| Compound | Case | Method | Remark | Adsorption energy of the intact molecule, negative when bound [eV] |
|---|---|---|---|---|
| amorphous SiO2 with 4.1 OH per nm² | bis(ethylcyclopentadienyl)ruthenium adsorbed on a full inhibitor layer of 1,3-diisopropylimidazol-2-ylidene (bound by IiPr + H* → C9H17N2*; 0.7 per nm²), 1.45 nm² cell | optB88-vdW//r2SCAN+rVV10 | not checked against measurements; one patch of a glass that a learned potential made; the slab has a lower form | -1.16 |